{"formula": "BiSrF6", "sg": "Cmme, orthorhombic", "xc": "PBEsol", "formation energy [eV atom⁻¹]": -2.76}
{"formula": "CoFe3Mn2", "sg": "P4mm, tetragonal", "xc": "r²SCAN", "magnetization M [μB per atom]": 0.00}
{"formula": "ZnSO4", "sg": "P3_121, trigonal", "expt.": "ZnSO4 (phase not stated): formation enthalpy -982.8 kJ/mol (298 K, anhydrous)", "xc": "r²SCAN", "formation energy [eV atom⁻¹]": -1.56}
{"formula": "YCsTe2", "sg": "R-3m, rhombohedral", "xc": "r²SCAN", "magnetization M [μB per atom]": 0.00}
{"formula": "Ta2CoO6", "sg": "C2/c, monoclinic", "xc": "r²SCAN+U", "remark": "the magnetic order is undecided", "magnetization M [μB per atom]": 0.33}
{"formula": "AgBi2F12", "sg": "P-1", "xc": "PBE", "formation energy [eV atom⁻¹]": -1.68}
{"formula": "Ni2Ta5Ge3", "sg": "P2_1/m, monoclinic", "xc": "r²SCAN", "formation energy [eV atom⁻¹]": -0.36}
{"formula": "Zn3Mg6La", "sg": "P6/mmm, hexagonal", "case": "NSP calculation", "xc": "r²SCAN", "volume [A^3/atom]": 21.8}